DFT results

Task: estimate the r2SCAN+SOC result for Sn substituting for Mg in Mg2Pt9Ag [P4/mmm] (1 in 8).
Answer: density of states within about 0.4 eV of the Fermi level 0.740 states/eV per atom